Formula & Space group & System & Method & Remark & Surface energy [J/m²] \\
\hline
Zr3C2O & C2/m & (010) surface, 4.9 Å film & PBEsol & - & 2.55 \\
Mg4Au3In & No. 166 & (10-10)-oriented surface, t_film = 4.1 Å & r²SCAN & - & 0.90 \\
La3BiSe2 & No. 164 & (10-10)-oriented surface, t_film = 11.4 Å & SevenNet-l3i5 (machine-learned potential) & - & 0.78 \\
Ni3AgSn3 & Cm & (010) surface, 8.2 Å film & r²SCAN & - & 1.06 \\
RbSb & No. 14 & (0 1 0)-oriented surface, t_film = 7.2 Å & WC & doubtful: it includes the strain energy of another functional's geometry & 0.33 \\
HfZrCSb & No. 164 & (11-20)-oriented surface, t_film = 6.8 Å & MACE-MPA-0 (machine-learned potential) & - & 1.64 \\
BaLaFeO4 & I4mm & (100) surface, 7.5 Å film & PBEsol & - & 0.95 \\
CaRu2O6 & P-31m & (11-20) surface, 10.4 Å film & HSE06 & doubtful: it includes the strain energy of another functional's geometry & 0.28 \\
Pb6S2SeTe3 & No. 12 & (0 1 0)-oriented surface, t_film = 13.2 Å & r²SCAN+rVV10 & - & 0.46 \\
TiV3 & No. 129 & (0 0 1)-oriented surface, t_film = 12.5 Å & r²SCAN & - & 1.45 \\
Ag2Sn & I4/mmm & (100) surface, 7.3 Å film & r²SCAN & - & 0.70 \\
BaLaTe2 & No. 166 & (11-20)-oriented surface, t_film = 4.6 Å & HSE06 & doubtful: it includes the strain energy of another functional's geometry & 0.56 \\
Ir2Rh3 & No. 11 & (0 1 0)-oriented surface, t_film = 7.6 Å & HSE06 & doubtful: it includes the strain energy of another functional's geometry & 3.06 \\
Ba2Cu4Zn5 & C2/m & (100) surface, 5.1 Å film & r²SCAN+SOC & doubtful: it includes the strain energy of another functional's geometry & 0.72 \\
AgCu5 & No. 65 & (0 1 0)-oriented surface, t_film = 21.9 Å & LDA & doubtful: it includes the strain energy of another functional's geometry & 2.29 \\
ScCoBN & No. 129 & (1 0 0)-oriented surface, t_film = 4.9 Å & LDA & doubtful: it includes the strain energy of another functional's geometry & 2.88 \\
V3B4 & Immm & (010) surface, 7.5 Å film & MACE-MPA-0 (machine-learned potential) & - & 3.97 \\
PrCoGe3 & No. 107 & (1 0 0)-oriented surface, t_film = 4.2 Å & PBEsol & doubtful & 1.24 \\
Sn3O4 & Pbam & (100) surface, 14.6 Å film & vdW-DF-C09 & doubtful: it includes the strain energy of another functional's geometry & 0.48 \\
HfPtNiZn & No. 119 & (1 0 0)-oriented surface, t_film = 5.9 Å & HSEsol & doubtful: it includes the strain energy of another functional's geometry & 2.13 \\
Pt5Pd4 & No. 71 & (0 0 1)-oriented surface, t_film = 11.7 Å & PET-MAD-S 1.6 (machine-learned potential) & - & 1.93 \\
LuBiO4 & No. 15 & (0 1 0)-oriented surface, t_film = 10.9 Å & SevenNet-l3i5 (machine-learned potential) & - & 1.20 \\
MgCdTe2 & No. 12 & (0 1 0)-oriented surface, t_film = 8.4 Å & HSE06 & doubtful: it includes the strain energy of another functional's geometry & 0.34 \\
CaCuAs & No. 187 & (11-20)-oriented surface, t_film = 10.2 Å & mBEEF & doubtful: it includes the strain energy of another functional's geometry & 0.99 \\